First-principles data

With r²SCAN ΔSCF on HSE06 geometries, we obtain for an added P atom (bonded to 3 Si at 2.24 to 2.30 Å; 0.9 Å into the Si from the interface) at a Si dangling bond (backed by three Si, a model of the Pb1 centre) with P in place of the Si (charge 0; 0.9 Å into the Si from the interface) in a stack of Si4O5N2-covered Si(001) (remark: atoms' shifts narrowly missed their lab check; one small model of the interface) a P 2p3/2 peak position in binding energy (zero at the Si VBM, one-point experimental calibration) of 128.49 eV.
Calculations on a P atom (bonded to 3 H, and to Ga of the surface) of intact adsorbed PH3 on clean (10-10)-oriented GaN surface (coverage 1.01 × 10¹⁴ cm⁻²) with HSE06 ΔSCF on r²SCAN+rVV10 geometries (remark: its lab check passed, but had no case like this) yield a P 2p3/2 binding energy (referenced to the vacuum level of the adsorbate-free surface, calibrated to one measured line) of 136.88 eV.
Calculations on a P atom (bonded to 3 H, and to Ga of the surface) of intact adsorbed PH3 on bare In0.5Ga0.5As(110) (coverage 0.69 per nm²) with PBEsol ΔSCF on r²SCAN+rVV10 geometries (remark: its lab check passed, but had no case like this; the alloy is an ordered stand-in) yield a P 2p3/2 binding energy (referenced to the vacuum level of the adsorbate-free surface, calibrated to one measured line) of 136.08 eV.